formula	symmetry	case	method	remark	result
HfPtSi2	Pmc2_1	neutral silicon antisite on the platinum site, 32-atom cell, from the pure elements	SCAN	doubtful: it includes the strain energy of another functional's geometry	formation energy E_f 2.63 eV
VSnS4	P2/m	-	LDA	-	average volume per atom 18.7 Å3/atom
Hf4TiC2N3	Cm	-	PBEsol	-	near-Fermi-level density of states (DOS, window half-width ≈ 0.4 eV) 0.251 states/eV per atom
Ge2Si	P3m1	neutral vacancy on the silicon sublattice (site 2 of 4), 36-atom cell	PBE	doubtful	net spin magnetisation per cell 0.274 μ_B; largest atomic spin magnetic moment 0.013 μ_B